First-principles data

Calculations on a surface Hf atom (bonded to 6 O and N, and to F of the adsorbate; 1.4 Å below the adsorbate-free surface's top heavy atom) beside reacted XeF2 (split into Xe (with no bond to the surface) and 2 × F (on Hf)) on monoclinic HfO2(001) after amination, with bridge-bonded NH2 at 3.8 nm⁻² and bridge-bonded OH at 3.8 nm⁻² (adsorbed at an areal density of 0.95/nm²) with HSE06 ΔSCF on r2SCAN+rVV10 geometries (remark: its lab check passed, but had no case like this; the surface is metastable, as it has a lower form; its calibration, in a metal, may not carry over; other products may be lower; less sure for a transition metal in a compound) yield a Hf 4f7/2 BE (vs. E_vac of the adsorbate-free surface, one-point calibration to experiment) of 21.00 eV.